DFT results

According to r2SCAN meta-GGA, MgTiGa₂ [#123] (remark: without LO-TO splitting) has a highest phonon wavenumber at q = 0 (without LO–TO splitting) of 328 cm⁻¹.

At the MGGAC level, TiNbVBi [I4/mmm] (+1% biaxial strain in the (100) plane, other dimensions held) shows a mean density of states in a window of roughly ±0.2 eV centred on EF of 0.713 states/eV per atom.

According to r2SCAN+SOC, YSc2AlN4 [R-3m] has a volume of 11.4 Å³ per atom.

At the HSE06 hybrid DFT level, BeMg₃SeTe₃ [#156] shows a theoretical electronic band gap of 2.70 eV.